Within GGA-PBEsol, the band of the symmetric Si-C stretch of CH3 bonded to Si (mixed with the symmetric Si-O stretch of O bonded to two Si; one mode per cell) at the reacting site after the step O-H* + SiMe3(NMe2) → O-SiMe3* + HNMe2 on α-quartz SiO2(10-10) with 7.6 vicinal silanols per nm² (1.3 nm² cell) (remark: the product may have lower forms) is found to have an average length of the bonds undergoing the stretching vibration of 1.860 Å.